ordered Sr0.75Ca0.25Se [Cmmm] (at 600 kelvin) was studied in r2SCAN+rVV10, where its lattice thermal conductivity (a) equals 4.2 W/(m K), its lattice thermal conductivity (b) equals 3.9 W/(m K) and its lattice thermal conductivity (c) equals 4.7 W/(m K). hexagonal lithium cadmium borate (at 300 kelvin) was studied in r2SCAN, where its median speed (heat carriers along the worst direction) equals 2.2 km/s and its median lifetime (heat carriers along the worst direction) equals 24 ps. InAuYb [P-62m] was studied in r2SCAN, where its mean phonon frequency (Yb) equals 79 cm-1, its mean phonon frequency (Au) equals 77 cm-1 and its mean phonon frequency (In) equals 106 cm-1. Within r2SCAN, CaBe2P2 [P-3m1] (at 600 K) is found to have a frequency below which heat is carried (50%) of 146 cm-1 and a frequency below which heat is carried (90%) of 268 cm-1. Within r2SCAN, ordered In0.125Ga0.875N [Cm] is found to have a mean linear thermal expansion (1300 K) of 6.2 ppm/K. ZrTa2Al4 [I4/mmm] was studied in r2SCAN, where its superconducting temperature at other mu star (0.10) equals 0.00 K and its superconducting temperature at other mu star (0.16) equals 0.00 K. Within r2SCAN+SOC, holes in Al2Ca3Ge2 [Immm] (remark: The undoped crystal's own electrons and holes change the coefficient by 10 μV/K or more up to 10²¹ per cm³ at 300 K, up to 10²¹ at 600 K and up to 10²¹ at 900 K, and the second set's often at heavier doping and lower temperature too. Those values, of which some even have their sign reversed, hang on the overlap, and on giving electrons and holes the same relaxation time. r2SCAN can close a real gap. HSE06 gives these bands no gap) is found to have a Seebeck coefficient at 600 K (doping 1e+18 per cm³) of -2 μV/K, a Seebeck coefficient at 600 K (doping 1e+19 per cm³) of -2 μV/K, a Seebeck coefficient at 600 K (doping 1e+20 per cm³) of -2 μV/K and a Seebeck coefficient at 600 K (doping 1e+21 per cm³) of -7 μV/K. CuNiFe4O8 [C2/m] (at 600 K) was studied in r2SCAN+U, where its frequency below which heat is carried in 100 nm grains (50%) equals 93 cm-1 and its frequency below which heat is carried in 100 nm grains (90%) equals 241 cm-1. Electrons in potassium iodide [Fm-3m] was studied in HSE06+SOC, where its Seebeck coefficient at 300 K (doping 1e+18 per cm³) equals -351 μV/K, its Seebeck coefficient at 300 K (doping 1e+19 per cm³) equals -166 μV/K and its Seebeck coefficient at 300 K (doping 1e+20 per cm³) equals -47 μV/K. Within r2SCAN, ZrMg2O4 [C2/m] (at 300 kelvin) is found to have a median free path (heat carriers) of 78 nm, a median speed (heat carriers) of 4.2 km/s and a median lifetime (heat carriers) of 17 ps. InCrSbO6 [P42nm] was studied in r2SCAN+U and HSE06, where its electronic permittivity equals 5.25, its ionic permittivity equals 18.8, its refractive index equals 2.29, its birefringence equals 0.027, its reflectance below the gap equals 0.154 and its electronic polarisability equals 14.2 Å³ per formula unit. Within HSE06+SOC, SnRb2As2 [Ibam] is found to have a undoped carriers of each sign (900 K) of 5.7e+15 per cm³. Within r2SCAN+SOC, CdAg2O4 [I41/amd] (remark: The undoped crystal's own electrons and holes change the coefficient by 10 μV/K or more up to 10¹⁸ per cm³ at 600 K and up to 10²⁰ at 900 K, and the second set's often at heavier doping and lower temperature too. Those values, of which some even have their sign reversed, hang on the gap, and on giving electrons and holes the same relaxation time. r2SCAN usually makes a gap too narrow. HSE06 gives these bands a gap of 1.99 eV) is found to have a undoped Seebeck coefficient with scattering by density of states (600 K) of -607 μV/K and a undoped Seebeck coefficient with scattering by density of states (900 K) of -427 μV/K. Within r2SCAN, fergusonite-type neodymium orthotantalate (at 600 kelvin) is found to have a lattice thermal conductivity (a) of 2.6 W/(m K), a lattice thermal conductivity (b) of 2.0 W/(m K) and a lattice thermal conductivity (c) of 2.8 W/(m K). aluminum oxide chloride [Pca21] was studied in r2SCAN+rVV10, where its mean phonon frequency (Al) equals 443 cm-1, its mean phonon frequency (O) equals 524 cm-1 and its mean phonon frequency (Cl) equals 172 cm-1. Within r2SCAN+U, Cr2Sr3O6 [I4/mmm] (at 600 kelvin) is found to have a lattice thermal conductivity within one 100 nm grain (a) of 2.8 W/(m K), a lattice thermal conductivity within one 100 nm grain (b) of 2.8 W/(m K) and a lattice thermal conductivity within one 100 nm grain (c) of 1.5 W/(m K). BiLaCaSrO6 [Pc] was studied in r2SCAN (remark: signs depend on the cell's orientation), where its Pockels coefficient (r62) equals -1.72 pm/V, its Pockels coefficient (r53) equals -0.81 pm/V, its Pockels coefficient (r33) equals -0.70 pm/V and its Pockels coefficient (r21) equals -0.61 pm/V. Within r2SCAN, Mn3Pr2Sb4S12 [P-1] (remark: has imaginary modes) is found to have a most imaginary phonon frequency of -30 cm-1, a highest phonon frequency of 338 cm-1 and a highest longitudinal phonon frequency at gamma of 337 cm-1. Holes in TiCa2O4 [I4/mmm] was studied in HSE06+SOC, where its highest power factor over relaxation time (300 K) equals 14 ×10¹⁰ W/(m K² s), its highest power factor over relaxation time (600 K) equals 34 ×10¹⁰ W/(m K² s) and its highest power factor over relaxation time (900 K) equals 50 ×10¹⁰ W/(m K² s). Within r2SCAN, ZrCuKF7 [Cmcm] is found to have a rms displacement at 298 K (K, a) of 0.182 Å, a rms displacement at 298 K (K, b) of 0.334 Å, a rms displacement at 298 K (K, c) of 0.115 Å, a rms displacement at 298 K (Cu, a) of 0.126 Å, a rms displacement at 298 K (Cu, b) of 0.077 Å and a rms displacement at 298 K (Cu, c) of 0.092 Å. Holes in itsiite (CaBa2Si4B2O14) was studied in r2SCAN+SOC (remark: The holes are so heavy that they may hop rather than move in bands, which the calculation assumes), where its Seebeck coefficient at 600 K (doping 1e+18 per cm³) equals 855 μV/K, its Seebeck coefficient at 600 K (doping 1e+19 per cm³) equals 656 μV/K, its Seebeck coefficient at 600 K (doping 1e+20 per cm³) equals 458 μV/K and its Seebeck coefficient at 600 K (doping 1e+21 per cm³) equals 260 μV/K. Li2TaNbO6 [R3] was studied in r2SCAN, where its mean static permittivity equals 35.7, its mean polar phonon equals 84 meV and its mean phonon equals 47 meV. Holes in Ba2NdBiO6 [C2/m] was studied in r2SCAN+SOC, where its highest power factor over relaxation time (300 K) equals 24 ×10¹⁰ W/(m K² s), its highest power factor over relaxation time (600 K) equals 32 ×10¹⁰ W/(m K² s) and its highest power factor over relaxation time (900 K) equals 39 ×10¹⁰ W/(m K² s). The V 2p3/2 core level of TaVO5 [Pnma] was studied in HSE06, where its binding energy from the valence band top equals 514.33 eV.